Computed values

At the r²SCAN level, Y2MgF8 in C2/m, monoclinic (+3% uniaxial deformation along [010], cell otherwise fixed) (remark: without LO-TO splitting) shows a maximum zone-center phonon frequency (no LO-TO splitting) of 614 cm⁻¹.

According to PET-MAD-S 1.6 (machine-learned potential), ε-Ag3Sn in Pmmn (+0.75% uniaxial strain along [010]) (remark: without LO-TO splitting) has a maximum zone-center phonon frequency (no LO-TO splitting) of 151 cm⁻¹.

According to r²SCAN, LuYLi6As4 in C2/m, monoclinic ((100) in-plane biaxial strain of +1%) (remark: without LO-TO splitting) has a maximum zone-center phonon frequency (no LO-TO splitting) of 457 cm⁻¹.

According to r²SCAN, ZrMo2O8 in Pmn21 (-0.8% biaxial strain in the (001) plane) (remark: without LO-TO splitting) has a maximum zone-center phonon frequency (no LO-TO splitting) of 1018 cm⁻¹.